formula & symmetry & method & remark & net magnetization [Bohr magnetons per atom] \\
\hline
PbO2 & Pbca & r²SCAN & - & 0.00 \\
Ba3GeI2 & C2/m & r²SCAN & - & 0.00 \\
chalcopyrite MgSiAs2 & I-42d & r2SCANh & - & 0.00 \\
HfZrN2 & P63/mmc & r²SCAN & - & 0.00 \\
BaSrF4 & P4/mmm & r²SCAN & - & 0.00 \\
MgSnO2(OH)2 & C2/m & r²SCAN & - & 0.00 \\
SmTiO2N & Pmc21 & r2SCANh & 4f moments left out & 0.00 \\
Ca7La16BeSn8O48 & R3 & HSE & - & 0.00 \\
La2Th6PaS10 & C2/m & r²SCAN & - & 0.00 \\
Zr3C2Bi3 & C2/m & r²SCAN & - & 0.00 \\
MnO2 & Pbca & r2SCANh & - & 0.00 \\
MgIn4Te4 & P-3m1 & r2SCAN+rVV10 & - & 0.00 \\
MgCuGaSn3As6 & P-42m & r2SCAN+rVV10 & - & 0.00 \\
MgPd4 & I4/m & r²SCAN & - & 0.00 \\
ReCoOs2 & Cmcm & r²SCAN & - & 0.00 \\
BSF & P3c1 & optB86b-vdW & - & 0.00 \\
As2Se2S & Pnma & r2SCAN+D4 & - & 0.00 \\
Y12Nb3MoO27N & P1 & HSE & - & 0.00 \\
Th2Ru2In & Cmmm & GGA-PBEsol & - & 0.00 \\
RhPd3SnTe & Pmn21 & r2SCAN+rVV10 & - & 0.00 \\
Ba2InBi2F & P212121 & r2SCAN+rVV10 & - & 0.00 \\
LiMg3InO5 & Cm & r2SCAN+rVV10 & - & 0.00 \\
Pd & P-62m & GGA-PBEsol & - & 0.00 \\
CuHf3S6 & P31m & GGA-PBEsol & - & 0.00 \\
Zr6Ta2C7 & Fm-3m & r²SCAN & - & 0.00 \\
Pr8V4O15(AsO4)4Se & P1 & r²SCAN & 4f moments left out & 0.00 \\
LuScPd2 & Fm-3m & r²SCAN & - & 0.00 \\
BaLuGaO2Se2 & P21/c & r2SCAN+rVV10 & - & 0.00 \\
MgAu2O4 & C2/c & r²SCAN & - & 0.00 \\
PdTiCl6 & Fdd2 & r²SCAN & - & 0.00 \\
LiLa3SnTe3 & Pm-3m & r2SCAN+rVV10 & - & 0.00 \\
Ga2Al2Ge4TeSe3 & R3m & r2SCAN+rVV10 & - & 0.00 \\